At the PET-OMat-S+D3(BJ) (machine-learned potential) level, ordered Ga$_{0.5}$Al$_{0.5}$As (C2/m) shows a mean lattice thermal conductivity at 300 K of 21.37 W/(m K) and a mean lattice thermal conductivity at 300 K with a single isotope of each element of 21.60 W/(m K). Measurements on Ga0.5Al0.5As (alloy, F-43m) find a thermal conductivity of 11 W/(m K) (alloy).

According to r2SCAN+D3(BJ), Cl3 H4 N1 Sn1 (R3) has a lowest optical phonon at the zone centre (negative if imaginary) of 42.46 cm⁻¹.

At the DFT-r2SCAN level, La3In2Ga (P-3m1) shows a lattice constant a of 5.504 Å, a lattice constant c of 6.770 Å, a density of 6.694 g/cm³ and a mean distance to the nearest neighbour of 3.341 Å.

According to DFT-r2SCAN, In2 Na4 P1 Sb1 (Amm2) has a volume of 26.2 Å³ per atom.